Calculated properties

PBE+D3(BJ) gives Hf substituting for Sn (site 3 of 3) in Sn3S2Se4 (P3m1) (1 in 12) an energy of substitution of -2.38 eV.

PBE+D3(BJ) gives B on the C site (site 4 of 5) in 15R-SiC (on 1 of 20 sublattice sites) (remark: doubtful: it includes the strain energy of another functional's geometry) an energy of substitution of 2.13 eV.

SevenNet-l3i5 (machine-learned potential) gives Ni on the Cu site in orthorhombic intermetallic CuIrAl (No. 47) (on 1 of 8 sublattice sites) an energy of substitution of 0.25 eV.

PET-MAD-S 1.6 (machine-learned potential) gives Cd on the Sc site in orthorhombic scandium gallium nitride (Sc2GaN3) (No. 36) (on 1 of 12 sublattice sites) an energy of substitution of 5.35 eV.

DFT (PBEsol) gives S on the N site in δ′-NbN (No. 194) (on 1 of 18 sublattice sites) an energy of substitution of 3.33 eV.

optB88-vdW predicts that Mg on the Y site (site 3 of 3) in trigonal yttrium scandium indium nitride (Y3Sc2InN6) (No. 156) (on 1 of 9 sublattice sites) (remark: doubtful: it includes the strain energy of another functional's geometry) has an energy of substitution of 2.94 eV.

MACE-MPA-0 (machine-learned potential) gives Ge on the Sb site (site 3 of 3) in trigonal In4Al2As3Sb3 (No. 156) (on 1 of 9 sublattice sites) an energy of substitution of 0.58 eV.

SevenNet-0 (machine-learned potential) predicts that N on the O site (site 3 of 6) in monoclinic aluminum gallium oxide (Al3GaO6) (No. 8) (on 1 of 24 sublattice sites) has an energy of substitution of 5.18 eV.

r2SCAN+SOC predicts that Te on the P site in cubic Sn4As3P (No. 221) (on 1 of 4 sublattice sites) (remark: doubtful: it includes the strain energy of another functional's geometry) has an energy of substitution of -0.48 eV.

DFT-LDA predicts that S on the N site (site 3 of 4) in monoclinic scandium indium nitride (ScInN2) (No. 10) (on 1 of 12 sublattice sites) (remark: doubtful: it includes the strain energy of another functional's geometry) has an energy of substitution of 1.84 eV.

DFT (PBEsol) gives P on the C site (site 1 of 2) in monoclinic Si3C2Ge (No. 4) (on 1 of 8 sublattice sites) an energy of substitution of 0.26 eV.

DFT-LDA predicts that Cd on the Ga site in trigonal yttrium scandium gallium nitride (YScGaN3) (No. 156) (on 1 of 4 sublattice sites) (remark: doubtful: it includes the strain energy of another functional's geometry) has an energy of substitution of 2.51 eV.

r2SCAN+rVV10 gives Pb on the Sb site (site 1 of 2) in trigonal GeSb4Te7 (on 1 of 16 sublattice sites) an energy of substitution of -0.46 eV.

DFT (PBE) predicts that N on the O site (next to 2 Hf and 1 Ti) in tetragonal hafnium titanium oxide (HfTiO4) (No. 119) (on 1 of 20 sublattice sites) has an energy of substitution of 5.47 eV.

PBE+D4 gives Hg on the Ag site (next to 3 Br and 3 Cl) in trigonal Ag3ClBr2 (No. 164) (on 1 of 12 sublattice sites) (remark: doubtful: it includes the strain energy of another functional's geometry) an energy of substitution of 0.50 eV.

DFT (PBEsol) predicts that As on the Si site (5-fold site) in tetragonal lanthanum iridium silicide (LaIrSi3) (No. 107) (on 1 of 15 sublattice sites) has an energy of substitution of 0.02 eV.

PET-OMAD-S (machine-learned potential) predicts that Sn on the Tl site (site 5 of 5) in trigonal intermetallic Li6CdTl5 (No. 156) (on 1 of 15 sublattice sites) has an energy of substitution of -0.34 eV.

PBE+rVV10L predicts that Se on the As site in tetragonal Y2AsBr3 (No. 123) (on 1 of 4 sublattice sites) (remark: doubtful: it includes the strain energy of another functional's geometry) has an energy of substitution of -1.76 eV.

DFT (PBEsol) gives Si on the Ge site in tetragonal thorium ruthenium germanide (ThRu2Ge2) (No. 139) (on 1 of 10 sublattice sites) an energy of substitution of -0.66 eV.

r2SCAN+D3(BJ) predicts that Se substituting for S in rock-salt SrS (Fm-3m) (1 in 27) (remark: doubtful: it includes the strain energy of another functional's geometry) has an energy of substitution of 0.39 eV.

MACE-MPA-0+D3(BJ) (machine-learned potential) gives Ga on the Si site in trigonal ZnAl2SiO6 (No. 164) (on 1 of 4 sublattice sites) an energy of substitution of 0.87 eV.

DFT-LDA gives Ge on the Ga site in hexagonal GaTe (on 1 of 16 sublattice sites) (remark: doubtful: it includes the strain energy of another functional's geometry) an energy of substitution of 1.08 eV.

r2SCAN meta-GGA gives Bi substituting for Nb in NbWSe3Te (P3m1) (1 in 4) (remark: doubtful: it includes the strain energy of another functional's geometry) an energy of substitution of 4.04 eV.

PET-OMAD-S (machine-learned potential) predicts that Pt on the Pd site in orthorhombic intermetallic PdAu2In3 (No. 65) (on 1 of 6 sublattice sites) (remark: doubtful: it relaxed to a cell whose proportions differ from the given one's by over 8%) has an energy of substitution of 0.31 eV.

r2SCAN meta-GGA gives Sn substituting for Ga (site 1 of 3) in Cu4InGa3O8 (P2/m) (1 in 6) an energy of substitution of 2.31 eV.

PET-MAD-S 1.6 (machine-learned potential) gives Sb substituting for Te (next to 2 Pb and 4 Sn) in PbSnTe2 (P4/mmm) (1 in 16) an energy of substitution of 0.80 eV.

DFT (PBEsol) predicts that F on the O site (next to 1 W) in tetragonal tungsten molybdenum oxide (WMoO6) (No. 129) (on 1 of 24 sublattice sites) (remark: doubtful) has an energy of substitution of -1.43 eV.

MACE-MPA-0+D3(BJ) (machine-learned potential) gives C on the N site (next to 6 In) in trigonal scandium indium aluminum nitride (ScInAlN3) (No. 164) (on 1 of 24 sublattice sites) an energy of substitution of 2.56 eV.

PET-OMAD-S (machine-learned potential) gives Sb substituting for Se (site 2 of 2) in Se (C2) (under +2% of biaxial strain in the (11-20) plane, 1 in 24) an energy of substitution of -0.24 eV.

WC gives In on the Sr site in cubic SrF2 (No. 225) (on 1 of 8 sublattice sites) (remark: doubtful: it includes the strain energy of another functional's geometry) an energy of substitution of 6.24 eV.

WC gives Ta on the W site in rhombohedral lithium titanium tungsten oxide (Li2TiWO6) (No. 146) (on 1 of 4 sublattice sites) (remark: doubtful: it includes the strain energy of another functional's geometry) an energy of substitution of -0.11 eV.

DFT (PBE) predicts that Ga substituting for Si (site 4 of 5) in SnSi5Ge6 (Pm) (1 in 10) has an energy of substitution of 0.09 eV.